## Y5Cd4Al in P4/mmm, (110) surface
DFT-r2SCAN results
specific surface energy: 1.11 J m-2

## orthorhombic strontium cerate, (101) surface plane
DFT-r2SCAN results
specific surface energy: 0.95 J m-2